DFT results

RP-phase Ba4Ti3O10 (stress-free, space group Fmm2, the ideal Ruddlesden-Popper cell's axes a ≤ b) was studied in PBEsol on r2SCAN+rVV10 geometries (remark: not checked against measurements), where its average Born effective charge of Ba along the a axis equals 2.75 e, its mean barium dynamical effective charge along the b axis equals 2.75 e, its mean barium Born dynamical charge along c equals 2.83 e, its average Born effective charge of Ti along the a axis equals 6.17 e, its mean titanium dynamical effective charge along the b axis equals 6.17 e and its mean titanium Born dynamical charge along c equals 5.89 e.